Formula	Space group	System	Method	Remark	Result
Ru8GeSi7	P4/mmm	neutral Si vacancy (site 4 of 5), 32-atom cell	PBEsol	-	density of states within about 0.4 eV of the Fermi level 0.310 states/eV per atom
Sn8Si7C	P1	-	vdW-DF3-opt1	-	density of states within about 0.4 eV of the Fermi level 0.159 states/eV per atom
La2PTe	R-3m	S on the Te site (S_Te), 1 in 7	PBEsol	-	density of states within about 0.4 eV of the Fermi level 0.414 states/eV per atom
HgMoNi2	P4/mmm	-	SG4	-	density of states within about 0.4 eV of the Fermi level 0.757 states/eV per atom
Sn2Si5	P1	-	PBEsol	-	density of states within about 0.4 eV of the Fermi level 0.125 states/eV per atom
Co2MnGe	Fm-3m	Cd on the Mn site (Cd_Mn), 25% Cd	HSE06	-	density of states within about 0.4 eV of the Fermi level 0.337 states/eV per atom; spin polarisation near the Fermi level -19.61 %; net spin moment of the cell 19.63 μB; largest spin moment on one atom 3.656 μB
Ti5Ge3	P6_3/mcm	Cu on the Ti site (Cu_Ti) (15-fold site), 1 in 20	vdW-DF-cx	-	density of states within about 0.4 eV of the Fermi level 0.725 states/eV per atom
Sn3Pt2	P6_3/mmc	-	WC	-	density of states within about 0.4 eV of the Fermi level 0.343 states/eV per atom
Pd2HfMg	P6_3/mmc	neutral Pd-on-Mg antisite defect (Pd_Mg), 32-atom cell	PBEsol	-	density of states within about 0.4 eV of the Fermi level 0.542 states/eV per atom
Tl2Pd3Se2	R-3m	P on the Se site (P_Se), 1 in 8	r2SCAN	-	density of states within about 0.4 eV of the Fermi level 0.471 states/eV per atom
WGe2 (tungsten digermanide)	I4/mmm	vanadium on the W site, 1 in 9	r²SCAN+D3(BJ)-ATM	-	density of states within about 0.4 eV of the Fermi level 0.254 states/eV per atom
CsCl-type CuPd	-	-	AM05	-	density of states within about 0.4 eV of the Fermi level 1.171 states/eV per atom
Al2Co9V	P4/mmm	neutral vacancy on the Al sublattice (v_Al), 48-atom cell	PBEsol	doubtful	density of states within about 0.4 eV of the Fermi level 1.333 states/eV per atom; largest spin moment on one atom 1.540 μB
Al3Cu2CoZrSc2	Amm2	neutral Cu-on-Sc antisite defect (Cu_Sc), 36-atom cell	r²SCAN+rVV10	-	density of states within about 0.4 eV of the Fermi level 0.736 states/eV per atom
rutile vanadium dioxide	-	-	vdW-DF	-	density of states within about 0.4 eV of the Fermi level 0.521 states/eV per atom; spin polarisation near the Fermi level 90.60 %; largest spin moment on one atom 1.025 μB
AlW2Ti2C3	P6_3mc	Ta on the Ti site (Ta_Ti) (6-fold site), 6.25% Ta	HSE06	doubtful: the cell isn't fully relaxed	density of states within about 0.4 eV of the Fermi level 0.225 states/eV per atom
Ir3Si	I4/mcm	Co on the Si site (Co_Si), 1 in 8	r2SCAN	-	density of states within about 0.4 eV of the Fermi level 0.621 states/eV per atom; spin polarisation near the Fermi level 5.49 %; net spin moment of the cell 3.333 μB; largest spin moment on one atom 2.268 μB
VNb3Te8	-	ultrathin sheet	WC	not the ground state	density of states within about 0.4 eV of the Fermi level 0.582 states/eV per atom; spin polarisation near the Fermi level 3.37 %; largest spin moment on one atom 1.606 μB
TiNb2C3	C2/m	N on the C site (N_C) (site 1 of 2), 1 in 18	HSE06	-	density of states within about 0.4 eV of the Fermi level 0.253 states/eV per atom
Ni3PdSe6	R3	neutral vacancy on the Se sublattice (V_Se) (site 2 of 2), 30-atom cell	r²SCAN+rVV10	-	density of states within about 0.4 eV of the Fermi level 0.587 states/eV per atom
SnCuNb2	P4/mmm	neutral vacancy on the Sn sublattice (V_Sn), 32-atom cell	PBEsol+SOC	-	density of states within about 0.4 eV of the Fermi level 0.616 states/eV per atom
Ca2Pd4InSb3	P-4m2	neutral Sb vacancy (4-fold site), 30-atom cell	HSE06	-	density of states within about 0.4 eV of the Fermi level 0.418 states/eV per atom
TiNb2WAl12	Cmm2	neutral W-on-Nb antisite (site 2 of 2), 48-atom cell	PBEsol	-	density of states within about 0.4 eV of the Fermi level 0.242 states/eV per atom
ordered PdIn0.5Ga0.5	P6_3/mmc	-	PBEsol	-	density of states within about 0.4 eV of the Fermi level 0.304 states/eV per atom